Cs$_{2}$RuBr$_{2}$Cl$_{4}$ [I4/mmm] by r²SCAN (remark: doubtful: the cell and its end members may not have kept one structure) → ΔE$_{mix}$ vs. Fm$\bar{3}$m Cs$_{2}$RuBr$_{6}$ and Fm$\bar{3}$m Cs$_{2}$RuCl$_{6}$ -3.583 meV atom⁻¹